[hybrid DFT (HSE06)] Pb7S2Se2Te3(110) (space group P-1), 8.5 Å slab: conduction band minimum below the vacuum level = 3.6 eV
[DFT (PBEsol)] ordered PbSe0.5Te0.5(11-20) (space group R3m), 4.3 Å slab: conduction band minimum below the vacuum level = 3.7 eV
[DFT (PBEsol)] orthorhombic BeSiN2 (space group Pna21), (010) surface, 14.4 Å film: conduction band minimum below the vacuum level = 3.1 eV
[DFT (r2SCAN)] Na2HOBr (space group P21/m), (010) surface, 7.4 Å film: conduction band minimum below the vacuum level = 1.7 eV
[HISS] barium calcium fluoride (Ba2CaF6) (space group Immm), (010)-oriented surface, 5.9 Å slab: conduction band minimum below the vacuum level = 1.8 eV
[SCAN] Rb2CdO2 (space group Pbcn), (010) surface, 9.5 Å film: conduction band minimum below the vacuum level = 1.8 eV
[HSE12s] magnesium zinc oxide (MgZn2O3) (space group P-3m1), (10-10)-oriented surface, 10.4 Å slab: conduction band minimum below the vacuum level = 4.6 eV
[DFT (PBEsol)] strontium calcium magnesium phosphide (SrCaMgP2), film, in (110) orientation,, thickness ≈ 8 Å, indices referred to the ordered cell, Ba substituted for the outermost Ca: conduction band minimum below the vacuum level = 1.7 eV
[hybrid DFT (HSE06)] H2MnOCl2(100) (space group Pnma), 13.3 Å slab: conduction band minimum below the vacuum level = 2.2 eV
[hybrid DFT (HSE06)] lithium strontium arsenide (LiSrAs) (space group Pnma), (010)-oriented surface, 9.0 Å slab: conduction band minimum below the vacuum level = 1.8 eV
[HISS+SOC] AgGaTe2 (space group R3m), (11-20) surface, 8.9 Å film: conduction band minimum below the vacuum level = 4.1 eV
[r2SCAN+D3(BJ)-ATM] ordered Cd0.4Zn0.6Se(11-20) (space group R3m), 8.2 Å slab: conduction band minimum below the vacuum level = 3.9 eV